compound  space group  case  theory  remark  result  measured
osmium disilicide (OsSi<sub>2</sub>)  Cmce, #64  -  hybrid DFT (HSE06)  -  computed widest DOS gap near the Fermi level E<sub>F</sub> 1.530 eV; computed highest occupied to lowest unoccupied eigenvalue gap 1.530 eV  band gap 1.4 eV (approximate, from intrinsic conduction, high-temperature resistivity)
In<sub>2</sub>Ga<sub>4</sub>PSb<sub>5</sub>  P3m1, #156  neutral Sb vacancy (site 5 of 5), 48-site supercell  PBEsol0  doubtful  computed widest DOS gap near the Fermi level E<sub>F</sub> 0.523 eV; computed highest occupied to lowest unoccupied eigenvalue gap 0.000 eV; total spin moment m<sub>s</sub> of the cell 0.000 μB; maximum atom-resolved spin moment 0.000 μB  -
CaGe<sub>2</sub>O<sub>5</sub>  P-1, #2  -  DFT (PBEsol)  -  computed widest DOS gap near the Fermi level E<sub>F</sub> 2.699 eV; computed highest occupied to lowest unoccupied eigenvalue gap 2.699 eV  -
lithium niobite (LiNbO<sub>2</sub>)  P6<sub>3</sub>/mmc, #194  Na at the Li position, on 1 of 8 sublattice sites  DD-r2SCANH  -  computed widest DOS gap near the Fermi level E<sub>F</sub> 2.439 eV; computed highest occupied to lowest unoccupied eigenvalue gap 2.439 eV  -